* Ba2AgCu2 [R-3m]: PET-MAD-S 1.6 (machine-learned potential) bulk modulus 19 GPa
* LaRu2Ga2 [I4/mmm]: rMS-RPBEl volume 18.8 Å³ per atom
* FePdNi [I4mm]: RPA@PBEsol (remark: doubtful: it includes the strain energy of another functional's geometry) formation energy -0.10 eV per atom
* Sr2AuAl7 [P-4m2]: PBEsol density of states within about 0.2 eV of the Fermi level 0.238 states/eV per atom
* WTi2C3 [Cm]: r2SCAN volume 10.7 Å³ per atom
* NbTaC2 [R-3m]: r2SCAN density 11.06 g/cm³, mean distance to the nearest neighbour 2.230 Å, lattice constant a 3.161 Å, lattice constant c 15.51 Å, mean distance from the Nb site to its 6 nearest neighbours 2.250 Å
* Hg5Se2Te3 [R3m]: MACE-MPA-0+D3(BJ) (machine-learned potential) (remark: without LO-TO splitting) highest zone-center phonon frequency 156 cm⁻¹
* TlTeS [Cmcm], at 4.5 GPa: PBEsol lattice constant a 4.061 Å, lattice constant b 12.31 Å, lattice constant c 5.777 Å, density 8.370 g/cm³, mean distance to the nearest neighbour 2.756 Å, mean distance from the Tl site to its 6 nearest neighbours 2.866 Å